| Formula | Symmetry | Theory | Calculated energy band gap [eV] |
|---|---|---|---|
| Tl2InVBr6 | P-1 | HSE06 | 1.51 |